Calculated properties

formula & symmetry & system & functional & remark & result \\
\hline
NiFe & P4/nmm & (100) surface, 6.2 Å film & PBE & - & density of states within about 0.2 eV of the Fermi level 1.109 states/eV per atom; spin polarisation near the Fermi level -70.26 %; largest spin moment on one atom 2.886 μB \\
ZnAl & R$\bar{3}$m & (11$\bar{2}$0) slab, 4.3 Å film & PBE+D3 & doubtful: the k-mesh, or the interpolation on it, may be too coarse & density of states within about 0.2 eV of the Fermi level 0.425 states/eV per atom \\
MoGeSi & I4mm & (110) slab, 9.2 Å film & rev-vdW-DF2 & - & density of states within about 0.2 eV of the Fermi level 0.536 states/eV per atom \\
TiSnS$_{4}$ & C2/m & freestanding sheet, 1 layer & PBE & - & density of states within about 0.2 eV of the Fermi level 0.134 states/eV per atom \\
PdBiSb & P$\bar{1}$ & (001) slab, 19.0 Å film & AM05 & - & density of states within about 0.2 eV of the Fermi level 0.518 states/eV per atom \\
rock-salt VC & Fm$\bar{3}$m & - & r2SCAN+rVV10 & - & density of states within about 0.2 eV of the Fermi level 0.541 states/eV per atom; mean Fermi velocity 4.886 10⁵ m/s \\
PdNi4 & R-3m & (10-11) surface, 8.9 Å film & PBE & - & density of states within about 0.2 eV of the Fermi level 1.617 states/eV per atom; spin polarisation near the Fermi level -76.11 %; largest spin moment on one atom 0.846 μB \\
Fe2Co & Fmmm & - & r2SCAN & - & density of states within about 0.2 eV of the Fermi level 0.420 states/eV per atom; mean Fermi velocity 5.592 10⁵ m/s; spin polarisation near the Fermi level -36.66 %; largest spin moment on one atom 2.765 μB \\
γ-CuTi-type TiAg & - & - & PBE & - & density of states within about 0.2 eV of the Fermi level 0.471 states/eV per atom; mean Fermi velocity 3.894 10⁵ m/s \\
NbWO$_{4}$ & I$\bar{4}$m2 & (100) slab, 8.0 Å film & RPBE & - & density of states within about 0.2 eV of the Fermi level 0.257 states/eV per atom \\
MoRu & P-6m2 & - & LDA & - & density of states within about 0.2 eV of the Fermi level 0.932 states/eV per atom; mean Fermi velocity 4.909 10⁵ m/s \\
Sc$_{2}$Nb$_{2}$AuAg & Cm & (010) slab, 6.1 Å film & r2SCAN & - & density of states within about 0.2 eV of the Fermi level 0.733 states/eV per atom \\
rock-salt YBi & Fm$\bar{3}$m & (001) slab, 19.0 Å film & RPBE & - & density of states within about 0.2 eV of the Fermi level 0.122 states/eV per atom \\
CrAsBr & P3m1 & - & LDA & doubtful & density of states within about 0.2 eV of the Fermi level 0.241 states/eV per atom; spin polarisation near the Fermi level 43.46 % \\
W & - & (001) film, about 8 Å thick & RPBE & - & density of states within about 0.2 eV of the Fermi level 0.803 states/eV per atom \\
TaPbSe2 & P-6m2 & (11-20) surface, 6.8 Å film & AM05 & doubtful & density of states within about 0.2 eV of the Fermi level 0.333 states/eV per atom \\